Computed values

Compound	Space group	Case	Method	Remark	Result
Hg0.371Mg0.629Te	F-43m	random alloy	HSE06	-	bandgap calculated with spin–orbit coupling (SOC) 1.55 eV; calculated bowing constant of the band gap 1.10 eV
Al3.467Sb0.533C3	R-3m	disordered solid solution	HSE06	The cell didn't keep the structure that is given, since its atoms moved up to 1.2 Å from their sites, so its values are those of a distorted form	bandgap calculated with spin–orbit coupling (SOC) 1.05 eV
LaY0.5In0.5O3	Pnma	disordered solid solution	HSE06	-	bandgap calculated with spin–orbit coupling (SOC) 5.25 eV
Ca6RhPt	Amm2	-	r2SCAN+rVV10	-	bandgap calculated with spin–orbit coupling (SOC) 0.00 eV
ZnSiAs0.5P1.5	I-42d	random alloy	HSE06	-	bandgap calculated with spin–orbit coupling (SOC) 1.84 eV; calculated bowing constant of the band gap 0.36 eV
ZnGe0.75Si0.25P2	I-42d	disordered solid solution	HSE06	-	bandgap calculated with spin–orbit coupling (SOC) 1.91 eV; calculated direct band gap 2.02 eV; calculated bowing constant of the band gap 0.09 eV
W(Te0.25Se0.75)2	P63/mmc	disordered solid solution	HSE06	-	bandgap calculated with spin–orbit coupling (SOC) 1.38 eV; calculated direct band gap 1.76 eV; calculated bowing constant of the band gap -0.01 eV
MgTeSe (Se content 75%)	P63mc	disordered solid solution	HSE06	-	bandgap calculated with spin–orbit coupling (SOC) 3.00 eV